First-principles data

Calculations on In8AsP7 [Pm] with r2SCAN+rVV10 yield a bulk modulus of 69 GPa.

With r2SCAN+rVV10, we obtain for Ni2TaTeSe [Pnma] a bulk modulus of 56 GPa.

With r2SCAN, we obtain for ZnAu6Ni [Fm-3m] a bulk modulus of 155 GPa.

Calculations on SnGe17As2 [R3m] with r2SCAN+rVV10 yield a bulk modulus of 57 GPa.